First-principles data

| crystal | case | functional | remark | result |
|---|---|---|---|---|
| tricarbonyl(1,3-cyclohexadiene)ruthenium adsorbed on bare RuO2(110) | associative (non-dissociative) adsorption at 0.85 nm⁻² | r2SCAN+rVV10 | partly dissociated, with a bond stretched by over 18%; the slab's magnetism is unchecked; the slab's magnetism is probably much exaggerated | deformation energy of the surface 2.49 eV; deformation energy of the adsorbate 4.07 eV; interaction energy of the deformed adsorbate and surface -8.75 eV; nonlocal dispersion term of the adsorption energy -0.88 eV |
| RuCp2 adsorbed on Si0.5Ge0.5(100)-(2×1), with one Cl on each dimer atom | associative (non-dissociative) adsorption at 0.82 nm⁻² | r2SCAN+rVV10 | the gap nearly closes, so it's sensitive to the cell and method; one random arrangement of the alloy | deformation energy of the surface 0.00 eV; deformation energy of the adsorbate 0.01 eV; interaction energy of the deformed adsorbate and surface -0.57 eV; nonlocal dispersion term of the adsorption energy -0.38 eV |
| AlMe2Cl adsorbed on fluorinated monoclinic HfO2(-111), with 18.3 F per nm² | associative (non-dissociative) adsorption at 0.76 nm⁻² | r2SCAN+rVV10 | the surface is metastable, as it has a lower form; a bond of the surface opens | deformation energy of the surface 1.05 eV; deformation energy of the adsorbate 0.61 eV; interaction energy of the deformed adsorbate and surface -3.13 eV; nonlocal dispersion term of the adsorption energy -0.42 eV |
| SiH$_4$ adsorption on chlorinated rutile-phase TiO$_2$(110) (2.6 Cl_t and 2.6 Cl_br per nm²) | associative (non-dissociative) adsorption at 0.87 nm⁻² | r2SCAN+rVV10 | at best metastable, as a reacted form is lower in r2SCAN+rVV10 | deformation energy of the surface 0.04 eV; deformation energy of the adsorbate 0.02 eV; interaction energy of the deformed adsorbate and surface -0.62 eV; nonlocal dispersion term of the adsorption energy -0.25 eV; zero-point energy change on adsorption 0.06 eV; highest harmonic wavenumber of the adsorbate 2283 cm-1 |
| Sn(NMe2)4 adsorbed on bare RuAl(110) | associative (non-dissociative) adsorption at 1.00 nm⁻² | r2SCAN+rVV10 | partly dissociated, with a bond stretched by over 18%; at best metastable, as a reacted form is lower in r2SCAN+rVV10 | deformation energy of the surface 0.68 eV; deformation energy of the adsorbate 3.08 eV; interaction energy of the deformed adsorbate and surface -7.06 eV; nonlocal dispersion term of the adsorption energy -1.27 eV |
| BuPO3H2 adsorbed on amorphous SiO2 with 2.1 OSiMe3 and 2.1 OH per nm² | coverage 0.69 per nm², intact | r2SCAN+rVV10 | one small patch, and a learned potential made the glass; the surface is metastable, as it has a lower form | deformation energy of the surface 0.35 eV; deformation energy of the adsorbate 0.11 eV; interaction energy of the deformed adsorbate and surface -1.94 eV; nonlocal dispersion term of the adsorption energy -0.54 eV |
| H$_2$S on fluorinated monoclinic ZrO$_2$(-111) with 18.0 F/nm² | associative (non-dissociative) adsorption at 0.75 nm⁻² | r2SCAN+rVV10 | the surface is metastable, as it has a lower form; a bond of the surface opens | deformation energy of the surface 0.35 eV; deformation energy of the adsorbate 0.00 eV; interaction energy of the deformed adsorbate and surface -0.99 eV; nonlocal dispersion term of the adsorption energy -0.19 eV; zero-point energy change on adsorption 0.10 eV; highest harmonic wavenumber of the adsorbate 2699 cm-1 |
| SiMe3(NMe2) adsorbed on Mo(110), with half a layer of O in threefold hollows (2×1) | associative (non-dissociative) adsorption at 0.89 nm⁻² | r2SCAN+rVV10 | - | deformation energy of the surface 0.19 eV; deformation energy of the adsorbate 0.33 eV; interaction energy of the deformed adsorbate and surface -1.44 eV; nonlocal dispersion term of the adsorption energy -0.68 eV |